With r2SCAN+SOC, we obtain for Hf substituting for Y in MgY2Rh4P3 (C222) (1 in 6) (remark: doubtful: it includes the strain energy of another functional's geometry) a substitution energy E_sub of 1.2 eV.
Calculations on the rhombohedral TaCaN2(10-10) surface (No. 166) (5.4 Å film) with MACE-MPA-0 (machine-learned potential) yield a surface energy of 1.6 J/m2.
With HSE06, we obtain for Ag substituting for In in rock-salt InP (Fm-3m) (12.5% Ag) a density of electronic states g(E) within roughly 0.4 eV on either side of the Fermi level of 0.371 states/eV per atom.
Calculations on tetragonal CuMg4O5 (No. 139) with LDA (remark: doubtful: the run may have ended in a false, metastable or unconverged electronic or spin state) yield a magnetic moment per atom of 0.0 μB/atom.
Calculations on fcc ruthenium monohydride with HSE06 yield a density of electronic states g(E) within roughly 0.2 eV on either side of the Fermi level of 0.434 states/eV per atom and a mean carrier speed at the Fermi energy of 7.546 10⁵ m/s.
Calculations on the neutral P vacancy (next to 4 In) in trigonal AlIn2PSb2 (No. 156) (48-atom cell, from the pure elements) with LDA (remark: doubtful: it includes the strain energy of another functional's geometry) yield a formation enthalpy of 1.9 eV.
With PET-OMat-S (machine-learned potential), we obtain for the neutral Sn vacancy (next to 5 S and 1 Te) in a sheet of Sn2S3Te (36-atom cell, from the pure elements) a formation enthalpy of 1.9 eV.
Calculations on a neutral Y vacancy in YScInAl (F-43m) (32-atom cell) with r2SCAN yield an average outward movement of the atoms coordinating the defect site of -0.369 Å and a maximum host-atom displacement of 0.501 Å.